When a C atom (in CO; bonded to O, and to 3 Rh of the surface) of the adsorbed product of the step Ni(CO)4 → Ni(CO)3* + CO* on bare Rh(111) (coverage 1.01 per nm²) is calculated with r²SCAN+rVV10 (remark: the product may have lower forms), the bond length C-O is 1.18 Å, the bond length C-Rh (to the surface) is 2.06 Å and the height above the adsorbate-free surface's top heavy atom is 1.4 Å. When a C atom (in C2CoNO3; bonded to O and Co; one of 2 alike) of the adsorbed product of the step Co(CO)3(NO) → Co(CO)2(NO)* + CO on α-cristobalite SiO₂(101) with 4.9 Q³ silanols/nm² (coverage = 0.61/nm2) is calculated with r²SCAN+rVV10 (remark: the product may have lower forms), the bond length C-O is 1.14 Å, the bond length C-Co is 1.77 Å and the height above the adsorbate-free surface's top heavy atom is 2.7 Å.